r²SCANh run on CaNb2O4 in Pbcm, #57 finished: ε_∞ = 7.68, lowest Γ-point optical vibrational wavenumber = 49 1/cm, wavenumber of the highest vibrational mode at the Brillouin zone center with TO–LO splitting = 732 1/cm
DFT (r2SCAN) run on FeCo7 in Fm-3m finished: proportion of the positive part of the thermal expansion coefficient α at 300 K cancelled by phonons with Grüneisen parameter γ < 0, from the r2SCAN functional = 0.00 %, mean linear thermal expansion coefficient at 300 K within the full quasi-harmonic approximation (r2SCAN) = 9.9 ×10⁻⁶ K⁻¹
DFT (r2SCAN) run on Ca3F2Sn in Pnma, #62, (110) surface plane finished: specific surface energy = 0.65 J/m2
DFT (r2SCAN) run on Ga2S5Sn2 in Pna21, #33 finished: r2SCAN electronic dielectric constant = 7.35
Boltzmann equation in r²SCAN run on double perovskite Ba2InO6Sb finished: coherence fraction κ_C/(κ_P + κ_C) at 300 K from r2SCAN BTE calculations = 7.05 %, κ_L anisotropy (max/min) at 300 K from the r²SCAN phonon BTE = 1.00, lattice contribution to the thermal conductivity along the least conducting axis at 300 K, calculated by solving the BTE with the r²SCAN functional = 5.27 W/m-K, mean relative phonon linewidth at 300 K (BTE, r2SCAN) = 2.58 %, Tr(κ_L)/3 (r2SCAN, T = 300 K) = 5.27 W/m-K
Meep, on r²SCAN run on NiO3Y in Pnma, #62 finished: wire-grid polarizer extinction ratio at 365 nm = 9.3 dB, wire grid polarizer transmission (365 nm) = 66 %
hybrid DFT (HSE06) run on AlCdLiTe3 in Cm, #8 finished: calculated bandgap = 2.17 eV
DFT (r2SCAN) run on In5La3O12 in Ia-3d, #230 finished: mean κ_lat at 300 K with no phonon–isotope scattering (r2SCAN phonon BTE) = 4.58 W/m-K, τ_4ph⁻¹/τ_tot⁻¹ for heat-carrying modes (r2SCAN-BTE, T = 300 K) = 3.7 %
r²SCAN+rVV10 run on SbSc4Te3 in P63/mmc, #194 finished: crystal density = 5.61 g/cm^3, energy above the convex hull of competing phases = -3 meV atom⁻¹, E_coh = 4.72 eV per atom, D(E_F) = 0.49 per eV per atom
DFT (PBEsol) run on NbTi3 in Fm-3m, #225 finished: formation enthalpy = 0.08 eV per atom
DFT (r2SCAN) run on Al2La3O7 in I4/mmm, #139, (001) surface plane finished: specific surface energy = 0.94 J/m2
hybrid DFT (HSE06) run on La2O7Sn2 in Fd-3m, #227 finished: calculated bandgap = 4.48 eV [measured: band gap 4.5 eV (pyrochlore)]